Calculated properties

Calculations on molybdenum incorporated at one Si lattice site 1.9 Å beneath the PtSi(011) surface (Si-terminated) (lattice constants ordered b < a < c) with r2SCAN+rVV10 on rescaled rev-vdW-DF2 geometries (remark: the same calculation in rev-vdW-DF2 missed its lab check on pure metals) yield a substitution energy (Mo taken from solid Mo, Si returned to solid Si) of 2.70 eV and a segregation energy (from the like site 5.1 Å deep, negative if this site is favored) of -0.63 eV. With PBEsol on r2SCAN geometries, we obtain for Pt substituted at the Ti position in non-crystalline TiN (site-averaged) (remark: not checked against measurements; a learned potential made the glass) a substitution energy (against bulk Pt and bulk Ti) of 3.50 eV. Calculations on the Al3Sc(111) slab with one Ta atom substituted at the Al site 2.5 Å below its Al/Sc-terminated surface with BEEF-vdW on rescaled rev-vdW-DF2 geometries (remark: the same calculation in rev-vdW-DF2 missed its lab check on pure metals) yield a substitution energy (Ta taken from solid Ta, Al returned to solid Al) of 1.24 eV and a segregation energy (from the like site 4.9 Å deep, negative if this site is favored) of -0.14 eV. With rev-vdW-DF2, we obtain for Cu substituting for one Al atom in the outermost atomic layer of Al-terminated θ-CuAl2(001) (remark: this method missed its lab check on pure metals) a substitution energy (Cu taken from solid Cu, Al returned to solid Al) of 0.28 eV and a segregation energy (from the like site 4.7 Å deep, negative if this site is favored) of -0.02 eV. With r2SCAN meta-GGA, we obtain for Sn substituted at the Ti position in non-crystalline TiN (site-averaged) (remark: not checked against measurements; a learned potential made the glass) a substitution energy (against bulk Sn and bulk Ti) of 4.88 eV. With rev-vdW-DF2, we obtain for a single Br_Si defect 0.5 Å beneath the Si-terminated t-WSi2(112) surface (bromine relaxes away from the ideal site) (remark: this method missed its lab check on pure metals) a substitution energy (Br taken from gaseous HBr minus ½ H2, Si returned to solid Si) of -0.58 eV and a segregation energy (from the like site 4.4 Å deep, negative if this site is favored) of -4.44 eV. Calculations on Hf substituting for one Pd atom at a depth of 4.5 Å in Pd(111) with RPBE on rescaled rev-vdW-DF2 geometries (remark: the same calculation in rev-vdW-DF2 missed its lab check on pure metals) yield a substitution energy (Hf taken from solid Hf, Pd returned to solid Pd) of -4.07 eV. Calculations on ferromagnetic Ni(111) with one Ni atom at a depth of 4.0 Å replaced by Br with r2SCAN+rVV10 on rescaled rev-vdW-DF2 geometries (remark: the same calculation in rev-vdW-DF2 missed its lab check on pure metals) yield a substitution energy (Br taken from gaseous HBr minus ½ H2, Ni returned to ferromagnetic solid Ni) of 3.12 eV. With r2SCAN+rVV10 on rescaled rev-vdW-DF2 geometries, we obtain for Ag in place of one Nb atom 1.2 Å below the Si-terminated NbSi2(10-12) surface (remark: the same calculation in rev-vdW-DF2 missed its lab check on pure metals) a substitution energy (Ag taken from solid Ag, Nb returned to solid Nb) of 2.22 eV and a segregation energy (from the like site 4.1 Å deep, negative if this site is favored) of -1.66 eV. Calculations on one C atom filling a single Ti vacancy 4.7 Å beneath the Si-terminated (111) facet of TiSi2 (C54) (off-site relaxation of C, indices for a cell with a < b < c) with BEEF-vdW on rescaled rev-vdW-DF2 geometries (remark: the same calculation in rev-vdW-DF2 missed its lab check on pure metals; the clean surface is partly reconstructed; metastable, as a structure with a displaced host atom lies lower) yield a substitution energy (C taken from gaseous CH4 minus 2 H2, Ti returned to solid Ti) of 6.38 eV. With rev-vdW-DF2, we obtain for C in place of one Si atom in the top plane of the Ru/Si-terminated CsCl-type RuSi(110) surface (carbon relaxes away from the ideal site) (remark: this method missed its lab check on pure metals) a substitution energy (C taken from gaseous CH4 minus 2 H2, Si returned to solid Si) of 4.17 eV and a segregation energy (from the like site 4.2 Å deep, negative if this site is favored) of 0.16 eV. Calculations on Ga substituting for one Al atom at a depth of 4.7 Å in Al(111) with r2SCAN+rVV10 on rescaled rev-vdW-DF2 geometries (remark: the same calculation in rev-vdW-DF2 missed its lab check on pure metals) yield a substitution energy (Ga taken from gaseous GaH3 minus 3/2 H2, Al returned to solid Al) of -1.37 eV. With BEEF-vdW on rescaled rev-vdW-DF2 geometries, we obtain for Cu in place of one Rh atom in the top plane of the Rh(100) surface (remark: the same calculation in rev-vdW-DF2 missed its lab check on pure metals) a substitution energy (Cu taken from solid Cu, Rh returned to solid Rh) of -0.16 eV and a segregation energy (from the like site 3.7 Å deep, negative if this site is favored) of -0.52 eV. With BEEF-vdW on rescaled rev-vdW-DF2 geometries, we obtain for a single substitutional B impurity in the surface plane of Cu(100) (remark: the same calculation in rev-vdW-DF2 missed its lab check on pure metals) a substitution energy (B taken from gaseous BH3 minus 3/2 H2, Cu returned to solid Cu) of 0.45 eV and a segregation energy (from the like site 5.4 Å deep, negative if this site is favored) of -0.59 eV. With rev-vdW-DF2, we obtain for antimony incorporated at one aluminum lattice site in the surface plane of Al-terminated gamma-phase TiAl(110) (planes indexed using the cell with four atoms) (remark: this method missed its lab check on pure metals) a substitution energy (Sb taken from gaseous SbH3 minus 3/2 H2, Al returned to solid Al) of -2.31 eV and a segregation energy (from the like site 5.5 Å deep, negative if this site is favored) of -1.12 eV. Calculations on substitutional C at a top-layer Ni site of the Ni-terminated δ-Ni2Si(100) surface (b < a < c setting, C relaxes off-site) with rev-vdW-DF2 (remark: this method missed its lab check on pure metals; the clean slab may be magnetic) yield a substitution energy (C taken from gaseous CH4 minus 2 H2, Ni returned to ferromagnetic solid Ni) of 3.01 eV. With RPBE on rescaled rev-vdW-DF2 geometries, we obtain for tungsten incorporated at one Si lattice site 3.0 Å beneath the NiSi2(111) surface (Si-terminated) (tungsten relaxes away from the ideal site) (remark: the same calculation in rev-vdW-DF2 missed its lab check on pure metals) a substitution energy (W taken from solid W, Si returned to solid Si) of 1.43 eV and a segregation energy (from the like site 4.6 Å deep, negative if this site is favored) of 0.09 eV. Calculations on Mo on Ta's site in amorphous Ta36Si14N50 (mean over sites) with PBEsol on r2SCAN geometries (remark: not checked against measurements; a learned potential made the glass; only 1 site gave a value) yield a substitution energy (against bulk Mo and bulk Ta) of 0.66 eV. Calculations on Ge in place of one Ir atom 0.6 Å below the Si-terminated IrSi(011) surface (axes b < a < c, Ge relaxes off the site) with RPBE on rescaled rev-vdW-DF2 geometries (remark: the same calculation in rev-vdW-DF2 missed its lab check on pure metals; metastable, as the impurity lies lower away from the site) yield a substitution energy (Ge taken from solid Ge, Ir returned to solid Ir) of 0.75 eV. Calculations on In substituting for one Ru atom at a depth of 3.0 Å in Ru(10-10) with r2SCAN+rVV10 on rescaled rev-vdW-DF2 geometries (remark: the same calculation in rev-vdW-DF2 missed its lab check on pure metals) yield a substitution energy (In taken from gaseous InH3 minus 3/2 H2, Ru returned to solid Ru) of -0.93 eV and a segregation energy (from the like site 4.6 Å deep, negative if this site is favored) of 0.14 eV. With rev-vdW-DF2, we obtain for a single Zn-for-Si substitution 3.0 Å under the mixed Co–Si termination of CoSi(100) (remark: this method missed its lab check on pure metals; the clean slab may be magnetic) a substitution energy (Zn taken from solid Zn, Si returned to solid Si) of 1.22 eV. With r2SCAN+rVV10 on rescaled rev-vdW-DF2 geometries, we obtain for Cu in place of one Ta atom 4.2 Å below the Si-terminated TaSi2(10-12) surface (remark: the same calculation in rev-vdW-DF2 missed its lab check on pure metals) a substitution energy (Cu taken from solid Cu, Ta returned to solid Ta) of 3.66 eV. With rev-vdW-DF2, we obtain for Si substituting for one W atom at a depth of 4.4 Å in W(110) (remark: this method missed its lab check on pure metals) a substitution energy (Si taken from solid Si, W returned to solid W) of 0.50 eV. Calculations on ferromagnetic Co(0001) with one Co atom at a depth of 1.9 Å replaced by N (nitrogen relaxes away from the ideal site) with RPBE on rescaled rev-vdW-DF2 geometries (remark: the same calculation in rev-vdW-DF2 missed its lab check on pure metals) yield a substitution energy (N taken from gaseous NH3 minus 3/2 H2, Co returned to ferromagnetic solid Co) of 3.10 eV and a segregation energy (from the like site 4.0 Å deep, negative if this site is favored) of 0.04 eV. Calculations on W in place of one Al atom in the top plane of the Al-terminated Al3Ti(110) surface with RPBE on rescaled rev-vdW-DF2 geometries (remark: the same calculation in rev-vdW-DF2 missed its lab check on pure metals) yield a substitution energy (W taken from solid W, Al returned to solid Al) of 2.38 eV and a segregation energy (from the like site 5.4 Å deep, negative if this site is favored) of 0.93 eV. With RPBE on rescaled rev-vdW-DF2 geometries, we obtain for Cu in place of one Mo atom 4.4 Å below the Mo(110) surface (remark: the same calculation in rev-vdW-DF2 missed its lab check on pure metals) a substitution energy (Cu taken from solid Cu, Mo returned to solid Mo) of 1.06 eV. With r2SCAN+rVV10 on rescaled rev-vdW-DF2 geometries, we obtain for Si-terminated CoSi2(111) with one Co atom 0.7 Å below the surface replaced by Sn (tin relaxes away from the ideal site) (remark: the same calculation in rev-vdW-DF2 missed its lab check on pure metals; the thin clean slab is slightly more stable with its upper planes slid) a substitution energy (Sn taken from solid α-Sn, Co returned to ferromagnetic solid Co) of 1.23 eV. With r2SCAN+rVV10 on rescaled rev-vdW-DF2 geometries, we obtain for one I atom filling a single Si vacancy in the top atomic layer of the Si-terminated (021) facet of ZrSi2 (axes c < a < b, I relaxes off the site) (remark: the same calculation in rev-vdW-DF2 missed its lab check on pure metals) a substitution energy (I taken from gaseous HI minus ½ H2, Si returned to solid Si) of -2.16 eV and a segregation energy (from the like site 5.6 Å deep, negative if this site is favored) of -5.30 eV. With r2SCAN+rVV10 on rescaled rev-vdW-DF2 geometries, we obtain for a single Al-for-Ti substitution 0.2 Å under the mixed Si–Ti termination of Ti5Si3(0001) (remark: the same calculation in rev-vdW-DF2 missed its lab check on pure metals; the slab may have a lower magnetic state) a substitution energy (Al taken from solid Al, Ti returned to solid Ti) of 0.19 eV. With PBEsol on r2SCAN geometries, we obtain for Ir substituted at the Ru position in non-crystalline Ru70Ta30 (site-averaged) (remark: not checked against measurements; a learned potential made the glass) a substitution energy (against bulk Ir and bulk Ru) of -0.41 eV. With rev-vdW-DF2, we obtain for P in place of one Al atom 2.8 Å below the Al-terminated RuAl(100) surface (remark: this method missed its lab check on pure metals) a substitution energy (P taken from gaseous PH3 minus 3/2 H2, Al returned to solid Al) of -0.07 eV and a segregation energy (from the like site 5.8 Å deep, negative if this site is favored) of 0.37 eV. With r2SCAN+rVV10 on rescaled rev-vdW-DF2 geometries, we obtain for the NiSi(111) slab with one N atom substituted at the Ni site 0.5 Å below its Ni/Si-terminated surface (b < a < c setting, N relaxes off-site) (remark: the same calculation in rev-vdW-DF2 missed its lab check on pure metals) a substitution energy (N taken from gaseous NH3 minus 3/2 H2, Ni returned to ferromagnetic solid Ni) of 0.72 eV and a segregation energy (from the like site 4.0 Å deep, negative if this site is favored) of -1.73 eV.